DFT results

* CSe₂ (carbon diselenide) (Pbcn), under an applied pressure of 3 GPa: r²SCAN+D3(BJ) enthalpy with the P42/mnm phase taken as zero -19.14 meV/atom